First-principles data

Within GFN1-xTB (tight binding), C5 Si4 Sn1 in P3m1, #156 ((0001) in-plane biaxial strain of -1.2%) is found to have a volume of 11.4 Å³ per atom.